Calculated properties

1. cubic Sb2Ir2O7 in Fd-3m: r2SCAN volume 12 A^3/atom
2. TiV2TaSi4 in Pmm2: r2SCAN (remark: doubtful) N(E) within ~0.2 eV of E_F 0.514 states/eV per atom
3. orthorhombic VNb in Pmm2: r2SCAN N(E) within ~0.2 eV of E_F 1.529 states/eV per atom
4. cubic Cs3InBr6 in Fm-3m: r2SCAN volume 44 A^3/atom
5. rhombohedral Y3AsO6 in R-3: MACE-MPA-0 (machine-learned potential) formation enthalpy -3.0 eV/atom
6. trigonal RuCoAg2Al6 in P3m1, at the lattice parameters of RuCoCu2Al6: SevenNet-0 (machine-learned potential) bulk modulus B_0 209 GPa
7. Fe2CoNi4 in Imm2: HSE06 N(E) within ~0.2 eV of E_F 0.321 states/eV per atom, spin polarization P close to the Fermi level -40.99 %, maximum spin magnetic moment on a single atom 3.276 Bohr magnetons
8. cubic K2NaUF6 in Fm-3m: SOGGA maximum spin magnetic moment on a single atom 2.658 Bohr magnetons
9. Rb4KI5 in Immm: LDA (remark: doubtful: it includes the strain energy of another functional's geometry) formation enthalpy -1.8 eV/atom
10. Hg4SSe2Te in P4mm: PBEsol lowest zone-centre optic mode frequency (negative when imaginary) 24.50 cm⁻¹
11. monoclinic Mg2SnCdSe4 in C2/m, ε_biax = -0.75% in the (010) plane: LDA computed lowest direct bandgap 1.467 eV
12. monoclinic Ag2Cu3CoSn2 in Pm, at a pressure of 6 GPa: r2SCAN volume 15 A^3/atom
13. cubic HfFeHg4 in F-43m: HISS net magnetization 0.3 μB/atom
14. orthorhombic Bi3NbO7 in C222_1, ε_biax = +1.6% in the (010) plane: HSE06 computed lowest direct bandgap 3.193 eV
15. orthorhombic Mg3HfTi2Ag6 in Cmmm, +1% [100] uniaxial strain: r2SCAN unit-cell parameter a 4.391 angstrom, lattice parameter b 13.02 angstrom, unit-cell parameter c 7.571 angstrom, ρ 7.631 g/cm3, ⟨d_NN⟩ 2.858 angstrom, smallest first-neighbour distance of magnesium 2.851 angstrom
16. orthorhombic ScSnF5 in Immm: r2SCAN formation enthalpy -3.4 eV/atom
17. orthorhombic copper indium telluride (CuInTe2) in Pmn2_1, +3% equibiaxial strain in (001), other strain components zero: r2SCAN ⟨d_NN⟩ 2.691 angstrom, smallest first-neighbour distance of copper 2.623 angstrom, distance from copper to the furthest atom in its first coordination sphere 2.727 angstrom
18. monoclinic ZnMg4Se2Te3 in C2/m: HSE06 computed lowest direct bandgap 1.562 eV
19. rhombohedral Al2PbZrO6 in R3: SevenNet-l3i5+D3(BJ) (machine-learned potential) bulk modulus B_0 152 GPa
20. tetragonal Fe5Mn3 in I4/mmm: PBEsol volume 11 A^3/atom
21. orthorhombic FePdNi in Amm2: LDA computed band gap 0.0 eV
22. orthorhombic BaScAuTe3 in Cmcm, -2.4% equibiaxial strain in (001), other strain components zero: r2SCAN computed lowest direct bandgap 0.645 eV
23. BaSr2Ti3O9 in P-3m1, +1.6% uniaxial strain along [11-20]: HSE06 computed lowest direct bandgap 3.434 eV
24. rhombohedral CdHg3Zn3Te7 in R3m, ε_biax = +1.2% in the (0001) plane: PBEsol strain energy per atom 2.104 meV atom⁻¹, mean biaxial stress (tension positive) 0.927 GPa